Simulation summary

## interstitial O atom in the vicinity of the a-HfO2/a-In2O3 interface, at a depth of 2.3 Å in amorphous In2O3 from interface 2, bonded to 1 In + 1 O for q = +2 and to 3 In for q = -2
TASK results
remark: one site in one model; shallow levels aren't counted; the defect moves or rebonds away from this site; its depth differs with its charge
equilibrium charge state for EF = E_VBM of a-In2O3: 2 e
thermodynamically stable charge state for EF at the a-In2O3 CBM: -2 e